Computed values

- Ag4ZnGa (Pnma, #62): r²SCAN g(E_F) 0.22 per eV per atom